Computed values

r2SCAN run on hexagonal RuAl3 [#194], +2% biaxial strain in the (11-20) plane (remark: doubtful: the average over energy may be far from the value at the Fermi level itself, and can even change the other way) finished: DOS within ~0.2 eV of E_F = 0.240 states/eV per atom
r2SCAN run on Zr2IrNi3Si4 [P-4m2], -0.5% biaxial strain in the (001) plane finished: calculated energy gap = 0.00 eV